low quartz (silicon(IV) oxide), point defect Feᵢ, in its lowest form at each charge; DFT (r2SCAN) (remark: not checked against measurements); relaxation volume (charge +2, Fermi level at the valence band top) 5.0 Å³; relaxation volume (charge +2, Fermi level at the conduction band bottom) 34.8 Å³
monoclinic hafnium(IV) oxide in P2₁/c, No. 14, point defect Coᵢ, in its lowest form at each charge; DD-r2SCAN (remark: not checked against measurements); relaxation volume (charge +1, Fermi level at the valence band top) 6.0 Å³; relaxation volume (charge +1, Fermi level at the conduction band bottom) 7.3 Å³
zincblende Si₀.₅Ge₀.₅, point defect Znᵢ, an ordered alloy, in its lowest form at each charge; DD-r2SCAN (remark: not checked against measurements); relaxation volume (charge +2, Fermi level at the valence band top) 13.3 Å³; relaxation volume (charge +2, Fermi level at the conduction band bottom) 8.0 Å³; slope of the formation energy with tensile biaxial strain in the (001) plane (charge +2, Fermi level at the valence band top) -94 meV/%; slope of the formation energy with tensile strain under uniaxial stress along [110] (charge +2, Fermi level at the valence band top) -45 meV/%
monoclinic zirconium(IV) oxide, Mg_Zr–V_O pair, in its lowest form at each charge; DD-r2SCAN (remark: not checked against measurements); relaxation volume (charge -2, Fermi level at the valence band top) 0.8 Å³; relaxation volume (charge -2, Fermi level at the conduction band bottom) 0.2 Å³; slope of the formation energy with tensile biaxial strain in the (001) plane (charge -2, Fermi level at the valence band top) -73 meV/%; slope of the formation energy with tensile strain under uniaxial stress along [100] (charge -2, Fermi level at the valence band top) -86 meV/%